Formula, Symmetry, Case, Functional, Calculated band gap Eg [eV]
Mg3Zn2Sn, P4/mmm, "(110) surface, 11.7 Å film", HSE06 hybrid DFT, 0.00
CrRh3(11-20) slab, "P-6m2, No. 187", 5.3 Å thin film, HSE03, 0.00